First-principles data

With ωB97X-D3(BJ), we obtain for the activated complex in the gas-phase conversion of HfI₄ and B(OH)(OSiH₃)₂ into Hf(OB(OSiH₃)₂)I3 and HI (singlet path; second reactant: a molecular model of boron's hydroxyl; surface modeled: silica) (remark: another of the model's groups binds in the highest saddle, which may lie too low) a breaking hafnium–iodine bond distance of 3.04 Å, a MBO of the breaking Hf–I bond of 0.52, a breaking hydrogen–oxygen bond distance of 1.46 Å, a MBO of the breaking H–O bond of 0.18, a Hf-O distance (forming bond) of 2.14 Å and a Mayer bond order (MBO) of the Hf–O bond being formed of 0.66.
Calculations on the gas-phase reaction HfI4 + cyclo[CH2SiH2CH2SiH2] → Hf(CH2SiH2CH2SiH2I)I3 (second reactant: a molecular model of a carbosilane ring of two Si; surface modeled: a low-k organosilicate) with ωB97X-D3(BJ) yield a d(Hf-I) for the reacting bond of reactant 1 of 2.64 Å, a Mayer bond order of the reacting Hf-I bond in the first reactant of 1.26, an atomic charge of Hf in the first reactant from Hirshfeld population analysis of 0.39 e, a Si–C bond length (reacting bond, second reactant) of 1.89 Å, a Mayer bond order of the reacting Si-C bond in the second reactant of 1.03 and a Hirshfeld charge of the reacting Si atom in the second reactant of 0.34 e.